- monoclinic Sn₂CaSe₃ in C2/m: HISS (remark: doubtful) mean electron effective mass 0.18 m_e
- trigonal BSe in P3̄m1, two-dimensional crystal, 2 layers: HSE06+D3 mean electron effective mass 0.34 m_e
- CsMgTlF4 in I4mm: r²SCAN (remark: doubtful) mean electron effective mass 0.66 m_e
- cubic Pt₃NiTi₄Ge₄ in P4̄3m: GGA-PBEsol mean electron effective mass 1.23 m_e
- Al2Si2S3O3 in P1: GGA-PBEsol (remark: doubtful) mean electron effective mass 0.55 m_e
- triclinic HgCdMg₂TeSe₃ in P1: r²SCAN mean electron effective mass 0.16 m_e
- trigonal ThNa₂As₂ in P3̄m1: r2SCAN-L mean electron effective mass 0.68 m_e
- monoclinic AsSe₂ in C2/m, two-dimensional crystal, 1 layer: rVV10 mean electron effective mass 0.34 m_e
- trigonal Mn₂CdBr₆ in P3̄1m: LAK (remark: doubtful) mean electron effective mass 1.85 m_e
- monoclinic WMoO₄F₄ in C2/m: r2SCAN+rVV10 (remark: doubtful) mean electron effective mass 0.85 m_e
- cubic Zr₃GeO₈ in P4̄3m: LDA mean electron effective mass 2.09 m_e
- monoclinic Lu₂SiGeO₇ in Cm: r²SCAN mean electron effective mass 0.44 m_e
- monoclinic Pb₆S₂SeTe₃ in C2/m: vdW-DF2 (remark: doubtful) mean electron effective mass 0.14 m_e
- monoclinic CuSr₂AsO in P2₁/m: r2SCAN+rVV10 mean electron effective mass 0.74 m_e
- ilmenite-type ZnGeO3 in R-3: r²SCAN mean electron effective mass 0.25 m_e
- orthorhombic Cr₂Se₂ClI in Pmm2, two-dimensional crystal, 1 layer: rVV10 (remark: doubtful) mean electron effective mass 0.35 m_e